R3m InGaZnO$_{4}$ with 6.25% of the O atoms replaced by S (3.1×10²¹ cm⁻³), crystal with Ga and Zn in separate layers, periodic array of neutral dopants, site beside 1 Ga and 3 Zn, at the undoped r2SCAN lattice, site symmetry 3m, no spin-orbit coupling
functional: HSE06 on r²SCAN geometries
remark: not checked against measurements; another form is close in energy, and other methods may prefer it
mean energy of the S p level in the valence band (above the valence band edge): -0.39 eV
bottom of the S p level in the valence band (above the valence band edge): -0.75 eV
top of the S p level in the valence band (above the valence band edge): 0.01 eV
filling of the S p level in the valence band: 100 %
share on S of the S p level in the valence band: 30 %